Computed values

| compound | system | method | remark | result |
|---|---|---|---|---|
| β-Si3N4(0001) with 6.0 × 10¹⁴ OH/cm² and 6.0 × 10¹⁴ NH/cm² | etch step (*N)2(*NH)Si(OH) + H2O(g) → (*N)(*NH)Si(OH)2 + *NH (H2O breaking the Si-N back bond (to *N)), 1.50 nm² cell | r2SCAN+rVV10 | the surface is metastable, as it has a lower form; charges from the smooth valence density | net Bader charge on the atoms originating from the gas, with the products adsorbed -0.35 e |
| (0001)-oriented α-quartz (SiO2) with 9.7 × 10¹⁴ geminal surface hydroxyls per cm² | etch step (*O)2SiF2 + PF3(g) → (*O)SiF3 + *OPF2 (PF3 breaking the Si-O back bond), 1.44 nm² cell | r2SCAN+rVV10 | charges from the smooth valence density | net Bader charge on the atoms originating from the gas at the transition state -0.15 e; net Bader charge on the atoms originating from the gas, with the products adsorbed -0.09 e |